First-principles data

rev-vdW-DF2 gives a two-dimensional structure of SrO4Cl2 (Ccce, orthorhombic) (layer count 2) an electron effective mass m* of 0.72 m_e.
hybrid DFT (HSE06) predicts that the point defect P_S (next to 6 Sr) in ordered Sr0.75Ca0.25S (P4/mmm, tetragonal) (site fraction 1/16) has a net magnetic moment of the simulation cell (spin only) of 1 μB and a largest on-site spin moment of 0.665 μB.
DFT (r2SCAN) predicts that the TiCoP(0 0 1) surface (Pnma, orthorhombic) (10.2 Å thick) has a density of states N(E) averaged over approximately EF ± 0.2 eV of 0.739 states/eV per atom.
DD-PBE0 predicts that Ca2BiSbO6 (R3, rhombohedral) has a calculated largest gap near EF of 4.166 eV and a calculated energy separation between the highest filled and lowest empty states of 4.166 eV.
DFT (PBEsol) predicts that Sn substituting for In in Au5In (R32) (1 in 4) (remark: doubtful) has a density of states N(E) averaged over approximately EF ± 0.4 eV of 0.344 states/eV per atom.
DD-r²SCANH predicts that B-Ta2O5 (C2/c) has a calculated largest gap near EF of 5.069 eV and a calculated energy separation between the highest filled and lowest empty states of 5.069 eV. In experiments on Ta2O5 (phase not stated), the band gap is 4.0 eV.
HSE12s predicts that the ordered AlP0.8Sb0.2(0 1 0) surface (Cm, monoclinic) (4.0 Å thick) (remark: doubtful: it includes the strain energy of another functional's geometry) has a surface energy σ of 0.70 J/m^2.
PBEsol+DMFT predicts that the Mn2FeSn(1 1 0) surface (F-43m, cubic) (6.3 Å thick) has a calculated Eg of 0.00 eV.
vdW-DF-cx gives the VRuIrGa(1 1 0) surface (F-43m, cubic) (6.4 Å thick) a density of states N(E) averaged over approximately EF ± 0.2 eV of 0.600 states/eV per atom and a largest on-site spin moment of 0.001 μB.
HISS gives the PdAu2Zn2(10-11) surface (R-3m, rhombohedral) (10.8 Å thick) a work function Φ of 4.12 eV.
hybrid DFT (HSE06) gives the point defect Zn_Al (site 4 of 4) in ordered Ga0.5Al0.5P0.875As0.125 (R3m, rhombohedral) (site fraction 1/12) a calculated largest gap near EF of 1.942 eV and a calculated energy separation between the highest filled and lowest empty states of 0.000 eV.
DFT (r2SCAN) predicts that TiTaNbIr (F-43m) has a cell volume per atom of 16.1 Å^3/atom.
MACE-MPA-0 (machine-learned potential) gives the neutral point defect Li_i in ordered Y3Sc0.5Ga0.5N4 (R-3m, rhombohedral) (48-atom cell, chemical potentials of the pure elements) an E_f of 1.24 eV.
DFT (PBEsol) predicts that the point defect Co_Cu in CaCu2O2 (I4_1/amd, tetragonal) (12.5% Co-doped) has a net magnetic moment of the simulation cell (spin only) of 2 μB and a largest on-site spin moment of 1.611 μB.
DFT (PBEsol) predicts that the Zn7Al(1 0 0) surface (I4/mmm, tetragonal) (7.7 Å thick) has a work function Φ of 4.51 eV.
DFT (PBEsol) predicts that the neutral point defect In_Ga (site 1 of 2) in ordered In0.5Ga0.5N (Amm2, orthorhombic) (32-atom cell, chemical potentials of the pure elements) has an E_f of 1.20 eV.
DFT (r2SCAN) predicts that the CaPtGa2(0 0 1) surface (Cmcm, orthorhombic) (13.8 Å thick) (remark: doubtful) has a density of states N(E) averaged over approximately EF ± 0.2 eV of 0.449 states/eV per atom.
DFT (r2SCAN) predicts that the neutral point defect V_Pd (site 5 of 5) in HfPd14Al (P4/mmm, tetragonal) (32-atom cell, chemical potentials of the pure elements) has an E_f of 1.45 eV.
DFT (r2SCAN) predicts that BeZn3S2Se2 (R3m, rhombohedral) has a hole eff. mass (directional harmonic avg.) of 0.409 m_e.
hybrid DFT (HSE06) predicts that the LaCu3Ge2(10-10) surface (P6_3/mmc, hexagonal) (7.1 Å thick) has a work function Φ of 3.52 eV.
GAM predicts that the ordered Cd0.75Hg0.25O(0 1 0) surface (Pmn2_1, orthorhombic) (12.7 Å thick) has a conduction band minimum below the vacuum level of 5.42 eV.
hybrid DFT (HSE06) gives the RuSn4(1 1 0) surface (Ccce, orthorhombic) (11.0 Å thick) a density of states N(E) averaged over approximately EF ± 0.2 eV of 0.381 states/eV per atom.
r²SCAN+SOC gives the La3AuAg3(1 0 0) surface (Imm2, orthorhombic) (9.3 Å thick) a density of states N(E) averaged over approximately EF ± 0.2 eV of 0.780 states/eV per atom.
DFT (PBEsol) gives LaAu4AgGa2 (R-3m, rhombohedral) an enthalpy of formation of -0.39 eV per atom.
DFT (r2SCAN) predicts that a neutral Y-on-Zn antisite in Y3Zn2Ga (P4/mmm) (24-atom cell, from the pure elements) has an E_f of 2.28 eV.
DFT (r2SCAN) predicts that the SrO3(1 0 0) surface (Aea2, orthorhombic) (17.6 Å thick) has a conduction band minimum below the vacuum level of 1.47 eV.
DFT (PBEsol) gives Ba2SH2 (P-3m1, trigonal) a Debye temperature derived from elastic moduli of 249.5 K.
DFT-LDA predicts that the point defect Se_Te in TiSnTe4 (I-4, tetragonal) (site fraction 1/32) (remark: doubtful: it includes the strain energy of another functional's geometry) has a ΔE_sub of -0.46 eV.
hybrid DFT (HSE06) gives the neutral point defect H_i in Ta3Mo2 (I4/mmm, tetragonal) (supercell of 25 atoms) a density of states N(E) averaged over approximately EF ± 0.4 eV of 0.695 states/eV per atom.
DFT (r2SCAN) predicts that the neutral point defect V_Cd in Mg3Cd2ZnTe6 (P-4m2, tetragonal) (supercell of 48 atoms) has an average outward relaxation of the first-neighbor shell around the defect of -0.151 Å and a largest host-atom relaxation distance of 0.164 Å.
hybrid DFT (HSE06) predicts that the neutral point defect V_Zr (site 1 of 3) in Hf4Zr3C2N5 (P1, triclinic) (supercell of 42 atoms) has a density of states N(E) averaged over approximately EF ± 0.4 eV of 0.203 states/eV per atom.
PET-MAD-S 1.6 (machine-learned potential) gives La2Pd2ZnSn (Pmc2_1, orthorhombic) a cell volume per atom of 23.2 Å^3/atom.